Simulation summary

When Rb3 S6 Sm1 Y2 (C2/m, No. 12) is calculated with r2SCAN+rVV10, the effective mass of electrons is 0.56 m_0.
When CsSr2TaO5 (Immm) is calculated with r²SCAN, the effective mass of electrons is 1.50 m_0.
We ran r²SCAN on Cl1 Cu1 F3 Rb2 (Aea2, No. 41) and found that its effective mass of electrons is 17.00 m_0.
When Ni2O(SO4) (C2/m) is calculated with r2SCAN+U, the effective mass of electrons is 14.00 m_0.
When C12H10Cl2NNaO5 (P-1, No. 2) is calculated with r2SCAN+rVV10, the effective mass of electrons is 9.80 m_0.
We ran r2SCAN+rVV10 on CdSb2H4F16 (P-1) and found that its effective mass of electrons is 0.78 m_0.
We ran r²SCAN on Ca2 N1 O3 P1 (Pnma, No. 62) and found that its effective mass of electrons is 0.64 m_0.
We ran r2SCAN+rVV10 on P2 Se6 Sm1 Tl1 (P21, No. 4) and found that its effective mass of electrons is 1.30 m_0.
We ran r²SCAN on La1 N4 Y3 (P2/c, No. 13) and found that its effective mass of electrons is 0.25 m_0.
We ran r²SCAN on O7 Pd2 Pr2 (Fd-3m, No. 227) and found that its effective mass of electrons is 0.96 m_0.
When C16H10F2O3 (P-1) is calculated with r2SCAN+rVV10, the effective mass of electrons is 5.30 m_0.
We ran r2SCAN+rVV10 on Ag1 Bi2 K5 (R-3m, No. 166) and found that its effective mass of electrons is 0.16 m_0.
We ran r2SCAN+rVV10 on K2 Np1 Pu1 Se4 (P2/m, No. 10) and found that its effective mass of electrons is 9.50 m_0.
We ran r2SCAN+rVV10 on MgCd3Br8 (R-3m) and found that its effective mass of electrons is 0.31 m_0.
We ran r²SCAN on Au1 La1 O2 (Immm, No. 71) and found that its effective mass of electrons is 0.61 m_0.
We ran r2SCAN+rVV10 on Br5 Cl1 Cs2 Ta1 (I4mm, No. 107) and found that its effective mass of electrons is 1.90 m_0.
We ran r2SCAN+U on Mn1 Nd1 O4 (I41/amd, No. 141) and found that its effective mass of electrons is 7.00 m_0.
When Fr1 Gd1 Se2 (R-3m, No. 166) is calculated with r2SCAN+rVV10, the effective mass of electrons is 0.52 m_0.
When Br6 In2 Rb1 Sc1 (R-3, No. 148) is calculated with r2SCAN+rVV10, the effective mass of electrons is 3.70 m_0.
When Cs2NaMoCl6 double perovskite (Fm-3m) is calculated with r2SCAN+U+rVV10, the effective mass of electrons is 1.10 m_0.
We ran r²SCAN on FeGa2Se2S2 (C2) and found that its effective mass of electrons is 2.80 m_0.
When Ba2 Mn3 O18 Se6 (P21/c, No. 14) is calculated with r2SCAN+U, the effective mass of electrons is 18.00 m_0.
We ran r2SCAN+rVV10 on C14H20Cl2N4O4 (P-1) and found that its effective mass of electrons is 10.00 m_0.
When Ca1 Cs2 Sb2 Sr1 (P-4m2, No. 115) is calculated with r2SCAN+rVV10, the effective mass of electrons is 0.33 m_0.
When Ra3Fe2CmO9 (P-3m1, No. 164) is calculated with r2SCAN+U, the effective mass of electrons is 0.76 m_0.
We ran r²SCAN on Ac1 H6 Li1 Os1 (P-6m2, No. 187) and found that its effective mass of electrons is 1.10 m_0.
We ran r2SCAN+rVV10 on Tl(NH3)2Cl (C2/c) and found that its effective mass of electrons is 1.70 m_0.
When Hg1 K1 Pu1 S3 (Cmcm, No. 63) is calculated with r2SCAN+rVV10, the effective mass of electrons is 4.90 m_0.
When RbTlAg2Cl4 (I222) is calculated with r2SCAN+rVV10, the effective mass of electrons is 1.10 m_0.
When Al1 Bi2 Cu1 S5 (Cmc21, No. 36) is calculated with r²SCAN, the effective mass of electrons is 0.90 m_0.
When Cl6 Pd1 Ru1 (C2/m, No. 12) is calculated with r2SCAN+rVV10, the effective mass of electrons is 5.00 m_0.
When Al2 Se4 Te1 (I4/m, No. 87) is calculated with r2SCAN+rVV10, the effective mass of electrons is 0.91 m_0.